crystal  space group  system  functional  remark  result  measured
Ta5Mo  Cmmm  -  MS-PBEl  -  near-Fermi-level density of states (DOS, window half-width ≈ 0.2 eV) 1.117 states/eV per atom  -
Ag₆Mg₂B  Fm3̄m  keeping the Mg₂Pt₆B lattice  HSE  -  near-Fermi-level density of states (DOS, window half-width ≈ 0.2 eV) 0.210 states/eV per atom  -
Cu₂Co  C2/m  -  GGA-PBEsol  -  near-Fermi-level density of states (DOS, window half-width ≈ 0.2 eV) 0.987 states/eV per atom; spin polarization around the Fermi energy -68.02 %; Hill shear modulus 67.31 GPa; VRH-averaged elastic modulus E 179.8 GPa; largest local spin magnetic moment μ_spin 1.583 Bohr magnetons; ν_VRH 0.335  -
AuPtTi₆  Pm3̄  keeping the Ti₆PtIn lattice  MS-B86bl  -  near-Fermi-level density of states (DOS, window half-width ≈ 0.2 eV) 1.158 states/eV per atom  -
Ag₅Ni  Cmmm  -  HSEsol  -  near-Fermi-level density of states (DOS, window half-width ≈ 0.2 eV) 0.285 states/eV per atom  -
AlIn₂Hf  I4̄m2  -  HSE  -  near-Fermi-level density of states (DOS, window half-width ≈ 0.2 eV) 0.267 states/eV per atom; average Fermi velocity 8.402 10⁵ m/s  -
CuAgZnPd  P4mm  -  HSE  doubtful: it relaxed to a cell whose proportions differ from the given one's by over 8%  near-Fermi-level density of states (DOS, window half-width ≈ 0.2 eV) 0.259 states/eV per atom; average Fermi velocity 9.822 10⁵ m/s; C11 108.3 GPa; C12 114.2 GPa; C13 109.1 GPa; C33 135.0 GPa  -
InNiZr₂  P4/mmm  -  AM05  doubtful  near-Fermi-level density of states (DOS, window half-width ≈ 0.2 eV) 1.047 states/eV per atom  -
ScYCS  P3̄m1  -  AM05  -  near-Fermi-level density of states (DOS, window half-width ≈ 0.2 eV) 0.079 states/eV per atom  -
Sc3ZnAl2  P4/mmm  +1.5% biaxial strain in the (110) plane  SCAN+rVV10  -  near-Fermi-level density of states (DOS, window half-width ≈ 0.2 eV) 0.513 states/eV per atom; strain-induced change in total energy 3.597 meV per atom; mean in-plane normal stress in the tension-positive convention 2.570 GPa  -
Zr₂Mg₃  R3̄m  -  r²SCAN  -  near-Fermi-level density of states (DOS, window half-width ≈ 0.2 eV) 0.652 states/eV per atom  -
Ta  Im3̄m  -  GGA-PBEsol  -  near-Fermi-level density of states (DOS, window half-width ≈ 0.2 eV) 1.330 states/eV per atom; average Fermi velocity 6.058 10⁵ m/s; ħω_p (directional average) 9.076 eV; (ρλ)_avg over directions 4.138 10⁻¹⁶ Ω m²  plasma energy = 6.2 eV
Ag₄AuZr  P6/mmm  keeping the ZrAuZn₄ lattice  GGA-PBEsol  -  near-Fermi-level density of states (DOS, window half-width ≈ 0.2 eV) 0.497 states/eV per atom  -
HfY₂As₃  P3̄m1  keeping the Y₂HfP₃ lattice  HSE  -  near-Fermi-level density of states (DOS, window half-width ≈ 0.2 eV) 0.217 states/eV per atom  -
Ru  R-3m  -  r²SCAN+SOC  -  near-Fermi-level density of states (DOS, window half-width ≈ 0.2 eV) 0.839 states/eV per atom  -
GaNb₅  P2/m  under uniaxial strain of -1.5% in the [100] direction  GGA-PBEsol  doubtful: it relaxed to a cell whose proportions differ from the given one's by over 8%  near-Fermi-level density of states (DOS, window half-width ≈ 0.2 eV) 0.866 states/eV per atom; strain-induced change in total energy 1.756 meV per atom; axial stress under uniaxial loading (tensile positive) -1.933 GPa  -